DFT results

vdW-DF2 run on AlCl3 adsorbed on bare W(110), coverage 0.88 per nm², intact (remark: at best metastable, as a reacted form is lower in r2SCAN+rVV10) finished: shortest bond from adsorbate Al to surface W = 2.74 Å